First-principles data

MoWO6 (space group Cmm2); AM05 (remark: doubtful: the cell and its end members may not have kept one structure); mixing enthalpy with respect to P-421m WO3 and P-421m MoO3 4.242 meV per atom
MoW3O12 (space group Cm); HSE06 (remark: doubtful: the cell and its end members may not have kept one structure); mixing enthalpy with respect to P-421m WO3 and P-421m MoO3 1.944 meV per atom